Simulation summary

the polar Pca2₁ phase of Hf0.5Zr0.5O2 with 6.25 cat.% Gd and 6.25 cat.% Ta (fully relaxed Hf14Zr14Gd2Ta2O64 supercell, one special quasi-random structure) was studied in r²SCAN+rVV10, where its effective number of nearest neighbors of Ta equals 6.6, its mean bond length at Ta sites equals 2.045 angstrom, its effective number of nearest neighbors of O equals 3.4 and its mean bond length at O sites equals 2.136 angstrom.
Within HSE06 on r²SCAN geometries, an O atom (bonded to 2 In and 2 Ga; 3.99 Å from the defect) at an O vacancy (charge 0; the missing O was bonded to 2 In and 1 Ga; nearest metals In at 2.2 Å, In at 2.3 Å, Ga at 2.9 Å, In at 3.0 Å and Zn at 3.4 Å) in amorphous indium gallium zinc oxide with an atomic ratio of In:Ga:Zn = 2:3:1 (remark: such values missed their lab check; a learned potential made the glass; it may ionize in a larger cell) is found to have a C_Q (e²qQ/h) of ¹⁷O of 2.55 MHz.
anatase TiO2 with 4 interstitial H and 1 Ti vacancy in 16 formula units (lowest arrangement found, stress-free) was studied in DFT (LDA) (remark: the same calculation in r2SCAN+rVV10 missed its lab check; these methods wrongly put other TiO2 phases below rutile), where its energy relative to rutile equals -34.1 meV per formula unit.
The reaction PH3(g) + Cl* → PH2* + HCl(g) (exchange with a surface group; the two bonds swap partners) at a surface Ge atom next to Ge on chlorine-terminated Si(001)-2×1 surface (A = 2.36 nm² per surface cell) was studied in transition-state theory on RPBE//r²SCAN+rVV10 (remark: not checked against measurements), where its log₁₀ of the rate of crossing the barrier from the gas, per free site, in s⁻¹, at p = 1 Torr and T = 400 °C equals -9.0, its log₁₀ of the rate of crossing the barrier from the gas, per free site, in s⁻¹, at p = 1 Torr and T = 600 °C equals -6.3, its log₁₀ of the rate of crossing the barrier from the gas, per free site, in s⁻¹, at p = 1 Torr and T = 800 °C equals -4.6 and its log₁₀ of the rate of crossing the barrier from the gas, per free site, in s⁻¹, at p = 1 Torr and T = 1000 °C equals -3.4.
Within transition-state theory on r²SCAN+rVV10, the reaction O-H* + SiCl4 → O-SiCl3* + HCl on amorphous Si2N2O surface terminated with 1.7 NH2, 3.4 OH and 3.4 NH groups per nm² (supercell area 1.18 nm², p_gas = 10 Pa) (remark: this method missed its lab check on sticking probabilities; its edge-sharing tetrahedra may be unusually reactive; one patch of a glass that a learned potential made; the slab has a lower form; with estimated vibrations) is found to have a log10 of the net rate per site in s⁻¹ at 150 °C, for this reaction in the absence of competing ones of -1.7, a log10 of the net rate per site in s⁻¹ at 250 °C, for this reaction in the absence of competing ones of -1.5, a log10 of the net rate per site in s⁻¹ at 350 °C, for this reaction in the absence of competing ones of -1.3 and a log10 of the net rate per site in s⁻¹ at 450 °C, for this reaction in the absence of competing ones of -1.2.
AlH(CH3)2* + CoCl2* -> AlH(CH3)2Cl* + CoCl* on Al/Co-terminated CoAl (110) was studied in harmonic transition-state theory on optB88-vdW//rev-vdW-DF2 (remark: the same calculation in rev-vdW-DF2 missed its lab check on barriers; the program warned about an electronic state; close to its periodic image, so may depend on the cell's size; only an estimate, as no saddle converged; further bonds break past the saddle), where its log10 of the forward rate constant in s⁻¹ at 200 °C, per site at unit coverages equals 9.5, its log10 of the forward rate constant in s⁻¹ at 300 °C, per site at unit coverages equals 9.9, its log10 of the forward rate constant in s⁻¹ at 400 °C, per site at unit coverages equals 10.2 and its 300 °C reverse rate constant per site at unit coverages, log10(k/s⁻¹) equals 9.0.
An In atom (bonded to 5 O at 2.07 to 2.32 Å) in amorphous InGaO_x (In/Ga = 1/1) (quenched, defect-free, sample ID 1) was studied in LAK on r²SCAN geometries (remark: such values missed their lab check, which had only other elements; a learned potential made the glass), where its C_Q(¹¹⁵In) equals 352 MHz.
Within DFT (r2SCAN), the point defect Si_{i} in alpha-quartz germanium dioxide (remark: the guest may have taken a host atom's site; this charge state isn't settled) is found to have a Bader charge on Si for defect charge state q = +4 of 3.32 e, a Bader charge on Si for defect charge state q = +3 of 3.34 e and a Bader charge on Si for defect charge state q = +2 of 3.33 e.
Within transition-state theory on ωB97M-V//r²SCAN+rVV10, the reaction MoO2Cl2 → MoO2Cl* + Cl* at a full inhibitor layer of aniline (bound by aniline → aniline*; 0.9 per nm²) on amorphous Al2O3 with a surface F density of 7.2 nm⁻² (supercell area 1.11 nm², p_gas = 10 Pa) (remark: not checked against measurements; from a constrained structure, not a true saddle; one patch of a glass that a learned potential made; the constraint may raise the top; the slab has a lower form; with estimated vibrations) is found to have an Arrhenius activation energy at 400 °C, relative to the adsorbed state of 0.52 eV, a lg(k/s⁻¹) for the reaction starting from the adsorbed state, 400 °C of 9.3 and a log₁₀ of the forward reaction rate per surface site (s⁻¹) at 400 °C, back reaction ignored of 2.8.
Within DFT (r2SCAN), O on Te's site at the intrinsic stacking fault on (111) in CdTe (F-43m) (charge 0) is found to have a QTAIM charge of O in the site adjacent to the fault plane of -1.20 e, a dNN(O), site closest to fault plane of 2.286 angstrom, an oxygen Bader net charge away from the fault (bulk-like site) of -1.19 e, a nearest-neighbor distance of O far from the fault of 2.285 angstrom and a relaxation volume far from the fault of -52.9 Å³.
An O atom (bonded to 2 Si at 1.60 Å with an angle of 152°; 3.9 Å from the defect's centre; 2.6 Å into the amorphous SiO2 from the interface) at an O vacancy (charge 0; 3.9 Å into the amorphous SiO2 from the interface) in a stack of SiO2 on Si(001) was studied in HSE06 ΔSCF (remark: atoms' shifts narrowly missed their lab check; one small model of the interface), where its O 1s BE shift vs. the same atom without the defect equals -0.10 eV.
Within PBEsol on rescaled r²SCAN geometries, Cl trapped at a vacancy of Zr in ZrN (Fm-3m) (Cl next to 6 N and 4 Zr, including the vacancy's formation, Cl taken from HCl with release of H2, removed Zr referred to the pure element) (remark: not checked against measurements) is found to have an E_sol (no ZPE) of 7.26 eV and a dissolution energy with r2SCAN zero-point correction of 7.27 eV.
A Ta atom (bonded to 1 O at 2.21 Å, 5 N at 2.22 to 2.32 Å and 1 Ta at 2.78 Å; in the electrode's outer plane) in a stack of monoclinic-phase HfO2(001) capacitor with TaN(001) electrodes was studied in PBEsol ΔSCF on r²SCAN geometries (remark: atoms' shifts narrowly missed their lab check; one small model of the interface; the stack has a lower, rebuilt form), where its offset of the solid's Fermi-referenced Ta 4f binding energy from the vacuum-referenced Ta 4f ionization energy of gaseous TaF5 equals -11.29 eV, its Ta 4f binding energy shift relative to the average peak position in the electrode interior equals 0.22 eV, its initial-state ΔBE(Ta 4f) vs. mean line in the electrode interior equals 0.15 eV and its final-state (screening) contribution to the Ta 4f binding-energy shift, referenced to the electrode-interior average equals 0.07 eV.
Within r²SCAN+rVV10, the band of the bend of SiH bonded to three Si (2 modes per cell) at the reacting site after the step Si-H* + HfBr4 → Si-HfBr3* + HBr on (2×1)-reconstructed Si(100) surface with each dimer atom capped by a single H (in-plane cell area of 1.2 nm²) (remark: the product may have lower forms) is found to have a harmonic frequency ω of the band's lowest-frequency mode of 610 cm⁻¹ and an upper end of the band's harmonic frequency range of 619 cm⁻¹.
An O atom (in C8H8O2Ru; bonded to C, and to Hf of the surface) of the adsorbed product of the step Ru(chd)(CO)3 → Ru(chd)(CO)2* + CO (chd = 1,3-cyclohexadiene) on hydroxylated m-HfO2(-111) slab with 2.3 singly coordinated and 2.3 bridge-bonded OH groups per nm² of surface (surface concentration Γ = 0.76 nm⁻²) was studied in HSE06 ΔSCF on r²SCAN+rVV10 geometries (remark: its lab check passed, but had no case like this; the product may have lower forms), where its oxygen 1s ionisation energy referred to the adsorbate-free surface's vacuum level after calibration against a single measured line equals 538.05 eV and its O 1s binding energy shift relative to the substrate peak equals 2.86 eV.
Within DFT (r2SCAN), an O atom (bonded to 1 In and 3 Zn; 3.25 Å from the defect) at an O vacancy holding two H (charge +2; as one H on metal and a hydroxyl; the missing O was bonded to 2 In and 2 Zn; nearest metals Zn at 2.0 Å, In at 2.1 Å, In at 2.6 Å, Zn at 3.0 Å and Zn at 3.0 Å) in amorphous In-Zn oxide (In:Zn = 1:2) (remark: not checked against measurements; a learned potential made the glass; without the cell's charged background, about 0.2 eV higher per unit of positive charge; with the core hole its sign may differ) is found to have an O 1s XPS binding energy shift (initial-state approximation) referenced to the mean of all O sites in the defect-free film of 0.42 eV and an O 1s BE shift (initial state only, same atom, defective minus pristine) of 0.27 eV.
Within r²SCAN-D4/SMD//B3LYP-D4, the aq. reaction producing Si(OH)3(CH3) + SiH3(OH) from Si(OH)2(CH3)(OSiH3) + H2O (solutes in molecular (undissociated) form, 1 M in pure water, implicit solvation only) (remark: checked against only a few measurements) is found to have a ΔrG(25 °C) of 4.0 kJ/mol.
The reaction O-[C5H13O2Si]* + MoO2Cl2 → O-MoO2Cl* + [C5H13O2Si]Cl at a full inhibitor layer of trimethoxy(propyl)silane (bound by Si(nPr)(OMe)3 + H* → SiC5H13O2* + CH4O; 1.6 per nm²), less one molecule per cell, on a-Ta2O5 with a surface OH coverage of 4.7 per nm² (A = 1.27 nm² per cell) was studied in r²SCAN+rVV10 (remark: an unconfirmed saddle; one patch of a glass that a learned potential made; the slab has a lower form), where its q_Bader of the reacting O atom at the transition state equals -1.16 e, its q_Bader of the reacting Si atom at the transition state equals 3.15 e, its q_Bader of the reacting Mo atom at the transition state equals 2.61 e and its q_Bader of the reacting Cl atom at the transition state equals -0.78 e.
Within DFT (r2SCAN), slip by 1/3[-12-10] on (10-10) in InN (P63mc) (between atomic planes 1.02 Å apart, between its closer planes) (remark: not checked against measurements) is found to have an unstable stacking energy, atoms relaxed only perpendicular to the fault plane of 2338 mJ/m², a u_max/u_slip on the γ-line, with relaxation only perpendicular to the slip plane of 0.5 and a τ_max (relaxed only along the normal) of 30.22 GPa.
The reaction Si-O + H2O → Si-OH + H-O of one molecule with one Si-O bond in non-crystalline SiOCN with 11 atom % H (represented by Si40O40N18C10H14) (at one Si–O–Si linkage of 134°, 1.65 Å breaking bond selected for a low-energy saddle point, target Si bonded to 2 O and 2 N, leaving O to 2 Si) was studied in r²SCAN+rVV10 (remark: the glass is a bond-switching model), where its ΔE_ZPE (free gas + empty glass → pre-reactive complex) equals 0.08 eV, its zero-point energy correction to the transition-state energy relative to the free gas and the empty glass equals 0.01 eV and its ZPE correction to ΔE_rxn (relative to the separated gas molecule and glass) equals 0.11 eV.
Within rev-vdW-DF2, the reaction MoF6(g) + B2H6(g) → Mo(s) + 2 BF3(g) + 3 H2(g) (remark: this method missed its lab check, putting depositions too far uphill) is found to have a ΔE_elec of reaction of -4.82 eV, a reaction free energy at 200 °C with each gas at 1 bar of -6.89 eV, a reaction free energy at 300 °C with each gas at 1 bar of -7.26 eV and a reaction free energy at 400 °C with each gas at 1 bar of -7.63 eV.
Within hybrid DFT (HSE06), a single N-for-O substitution in amorphous-phase Ga2O3 (per-site values, averaged) (remark: a learned potential made the glass; not checked against measurements, and a related check on crystals missed) is found to have an E(+1/-1) - E_VBM of 1.98 eV.
Within rev-vdW-DF2, adsorbed SiC on Si-terminated NiSi2(111) is found to have a shortest C–Si bond length between adsorbate and surface of 1.76 angstrom, a shortest C–Ni bond length between adsorbate and surface of 2.09 angstrom, a minimum Si-Si bond length between adsorbate and surface of 2.56 angstrom, a shortest Si–Ni bond length between adsorbate and surface of 2.59 angstrom and a r(C–Si) within the adsorbate of 1.76 angstrom.
Within transition-state theory on rev-vdW-DF2//r²SCAN+rVV10, the reaction Mo(PhEt)2 → C16H19Mo* + H* (by C-H scission; Mo(PhEt)2 = bis(ethylbenzene)molybdenum) at a full inhibitor layer of butanal (bound by butanal → C4H7O* + ½ H2; 4.0 per nm²), less one molecule per cell, on bare W(110) (1.48 nm² cell, gas at 10 Pa) (remark: not checked against measurements; with estimated vibrations) is found to have an Arrhenius activation energy at 250 °C, relative to the adsorbed state of 0.32 eV, a lg(k/s⁻¹) for the reaction starting from the adsorbed state, 250 °C of 8.5, a log10(k_rev/s⁻¹) at 250 °C of 4.5 and a log10 of the reaction probability per impingement at T = 250 °C of -2.6.